Simulation summary

RPBE + harmonic transition-state theory on rescaled rev-vdW-DF2 geometries and vibrations run on inward diffusion of O at the Cu(111) surface, the most weakly bound atom of an adsorbed layer of 5.9 O atoms/nm² (3 per cell), with the others left on the surface, from its most stable site up to 2.15 Å deep to that 2.15 to 4.3 Å deep (remark: not checked against measurements; a host atom moved far off its site; the saddle leads to a state with another adatom moved) finished: log10 k (k in s⁻¹) at 200 °C = 2.5, log10 k (k in s⁻¹) at 300 °C = 4.2, log10 k (k in s⁻¹) at 400 °C = 5.4
r2SCAN-D4//ωB97X-D3(BJ) run on reactant complex of the gas-phase abstraction Rh(cod)Cp + Br → Rh(cyclo[CH2CH2CHCHCH2CHCHCH])Cp + HBr, doublet; cod: 1,5-cyclooctadiene (remark: not checked against measurements) finished: enthalpy relative to the separated reactants at 298 K = -117.3 kJ/mol